Simulation summary

PET-OMat-S (machine-learned potential) predicts that MgZnO₂ in R3̄m (-2.4% uniaxial strain along [1-100]) has a V/N of 9.8 A^3/atom.